N12 predicts that tetragonal Sr$_{2}$MnReSi$_{2}$ (P$\bar{4}$m2) (remark: doubtful: the cell and its end members may not have kept one structure) has an energy relative to the composition-weighted average of SrMnSi and SrReSi in their P4/nmm forms of -13.52 meV per atom.